Calculated properties

Q: What does r2SCAN+rVV10//rev-vdW-DF2 give for adsorbed N2 on Ni/Si-terminated NiSi(111) (remark: the same calculation in rev-vdW-DF2 missed its lab check)?
A: The energy of adsorption (negative = exothermic) is -0.42 eV and the formation energy referenced to gas-phase NH3 and H2 is 1.57 eV.

Q: What does DFT (r2SCAN) give for interstitial copper (Cu(i)) diffusion in HfB2 (No. 191) (remark: not checked against measurements; may not be converged with the cell's size)?
A: The solution energy at the highest saddle point, relative to bulk Cu is 9.98 eV.

Q: What does r2SCAN + transition-state theory give for H interstitial in amorphous In-Ga-Zn-O (In:Ga:Zn = 2:1:3) (mean over samples) (remark: a learned potential made the glass; the activation energy is too high, to judge by measurements)?
A: The lg(D / cm² s⁻¹) at 100 °C for q = +1 is -18.3, the lg(D / cm² s⁻¹) at 200 °C for q = +1 is -14.7, the lg(D / cm² s⁻¹) at 300 °C for q = +1 is -12.4 and the lg(D / cm² s⁻¹) at 400 °C for q = +1 is -10.8.

Task: estimate the hybrid DFT (HSE06) result for a beryllium-for-silicon substitution (BeSi) in 3C-SiC (in its lowest form at each charge) (remark: not checked against measurements).
Answer: charge-state -1 relaxation volume, Fermi level pinned to the valence band edge 0.1 Å^3, relaxation volume at charge -1, Fermi level at the bottom of the conduction band 0.5 Å^3, dE_f/dε_∥ ((001) biaxial strain, tension positive, charge state -1, E_F = E_VBM) -2 meV/%, strain derivative of the defect formation energy for uniaxial stress along [110] (tensile strain positive), charge state -1, E_F at the VBM, minimum over defect orientations -6 meV/% and upper limit over orientations of the formation energy vs. tensile strain slope, uniaxial stress along [110], charge -1, Fermi energy at the valence band edge 4 meV/%

Task: estimate the r2SCAN+rVV10 with HSE06 band edges + a hydrogenic model with r2SCAN's band mass result for a zirconium-for-bismuth substitution (ZrBi) in BiSbTe3 (No. 10) (an ordered alloy, in the growth that favours it most, with chemical potentials relative to the elements of -2.74 eV for Zr and -0.34 eV for Bi) (remark: an unsure finite-size correction; not checked against measurements).
Answer: defect formation energy of the 0 charge state for E_F at the valence band edge 0.75 eV

Task: estimate the HSE06 on r2SCAN geometries result for an O atom (bonded to 3 In and 1 Ga; 3.81 Å from the defect) at interstitial H (charge -1; as H on metal; nearest metals Zn at 1.7 Å, In at 1.9 Å, Zn at 2.4 Å, In at 3.1 Å and Ga at 3.5 Å) in amorphous InGaZnO4 (remark: such values missed their lab check; a learned potential made the glass; usually not the lowest form at this charge).
Answer: C_Q(¹⁷O) 2.34 MHz

Q: What does r2SCAN-D4/SMD//B3LYP-D4 give for the aqueous oxidation of the Si-Si bond of Si(BH3⁻)(SiH3)(OH)-SiH3 (a cluster model of silicon with boron) by H2O2 (3 further explicit waters, etchant at 1 mol/L, one-step oxidation) (remark: this method missed its lab check)?
A: The reactant-complex free energy at 25 °C, referenced to the free reactants is 10.6 kJ/mol, the Gibbs energy of the transition state relative to the separated reactants (2 Si-O bonds form, Si-Si breaks, O-O breaks and 5 H transfers, 25 °C) is 70.8 kJ/mol and the ΔG(separated reactants → product complex) at 25 °C is -498.6 kJ/mol.

Q: What does r2SCAN with HSE06 band edges give for the tungsten interstitial (W(i)) in ceria (CeO2) (remark: a lower state may be missing; an unsure finite-size correction; a charge may not be stable; such peaks were too low in GaN)?
A: The luminescence peak if a centre of charge +3 captures a hole radiatively is 1.45 eV.

Task: estimate the DFT-PBEsol result for Sn2Ni4Sr (No. 140) (r2SCAN structure).
Answer: a-axis ρ₀λ figure of merit in the constant-mean-free-path approximation 18.7 ×10⁻¹⁶ Ω m², c-axis ρ₀λ figure of merit in the constant-mean-free-path approximation 10.6 ×10⁻¹⁶ Ω m² and resistivity × mean free path (constant MFP, based on direction-averaged conductivity) 14.9 ×10⁻¹⁶ Ω m²

Task: estimate the ωB97M-V//ωB97X-D3(BJ) result for gaseous VOCl⁻ (quartet, anion of: chlorooxovanadium) (remark: the doublet is spin-contaminated, so the true gap may differ much).
Answer: E_el(doublet) − E_el(quartet) 0.40 eV

Q: What does rev-vdW-DF2 give for BHN(C(CH3)(NCH3))(CH3)* → BN(C(CH3)(NCH3))(CH3)* + H* on the Ru(10-15) surface (remark: this method missed its lab check; a bond is so stretched that an adsorbate may be little more than its pieces)?
A: The activation energy (E_a) relative to the adsorbed reactant state is 0.01 eV.

Task: estimate the DFT (r2SCAN) result for an O vacancy with added 2 F near the interface of SiO2 on the polar faces of GaN (0.7 Å into the amorphous SiO2 from interface 1, the Ga face, (0001), of GaN against SiO2) (remark: one site in one model; not checked against measurements).
Answer: binding energy (positive if bound) relative to 2 separate atoms of interstitial F 4.2 Å into the amorphous SiO2 (Fermi level at the VBM of GaN) 4.24 eV, binding energy (positive if bound) relative to 2 separate atoms of interstitial F 4.2 Å into the amorphous SiO2 (Fermi level at mid-gap of GaN) 5.27 eV and binding energy (positive if bound) relative to 2 separate atoms of interstitial F 4.2 Å into the amorphous SiO2 (Fermi level at the CBM of GaN) 2.91 eV

Q: What does r2SCAN+rVV10 give for SO2 adsorbed on H-terminated Si(111), with one H on each top Si atom (coverage 0.87 per nm², intact)?
A: The nearest nonbonded approach of adsorbate S to surface H is 2.54 Å and the largest change in S-O bond length on adsorption is 0.002 Å.

Q: What does RPBE//rev-vdW-DF2 give for CH2C(CH)CH adsorbed on Si-terminated hexagonal MoSi2(10-11) (remark: the same calculation in rev-vdW-DF2 missed its lab check)?
A: The formation energy referenced to gas-phase CH4 and H2 is 4.94 eV.

Q: What does hybrid DFT (HSE06) give for vacancy-compensated La-doped Pca2₁ Hf0.75Zr0.25O2, La on 12.5% of cation sites and vacancies on 3.12% of O sites (stress-free, one quasi-random Hf21Zr7La4O62 cell, single domain, axis 1 the long one and 3 along the polarization as counted from fluorite) (remark: not checked against measurements; the polar phase is strongly distorted; functionals disagree widely)?
A: The piezoelectric coefficient e33 is -0.58 C/m².

Task: estimate the transition-state theory on rev-vdW-DF2//r2SCAN+rVV10 result for the reaction N-H* + MoO2Cl2 → N-MoO2Cl* + HCl on AlN(0001), with NH2 on three in four of the top Al atoms and NH3 on the rest (1.00 nm² cell, gas at 10 Pa) (remark: not checked against measurements; other bonds change too; the adsorbed by-product has given its proton to another atom; the polar slab has an unscreened field).
Answer: Arrhenius activation energy for desorption of the gaseous product at 250 °C 0.71 eV and log10[k_des(product) (s⁻¹)] at 250 °C 9.8